Simulation summary

Crystal & Symmetry & System & Functional & Remark & Result \\
\hline
Y2O2Te & I4/mmm & (100) surface, 5.8 Å film & LDA & - & theoretical band gap 0.00 eV \\
B$_6$N$_3$SbP$_2$ & No. 157 & - & PET-OMAD-S (machine-learned potential) & - & B$_0$ 193 GPa \\
Hf2ZrBC2 & P3m1 & - & PBE & - & average DOS within approximately ±0.4 eV of the Fermi level 0.254 states/eV per atom \\
Mn$_2$NiO$_3$(10$\bar{1}$0) slab & No. 164 & 8.0 Å film & PBEsol & doubtful & electron work function 4.12 eV \\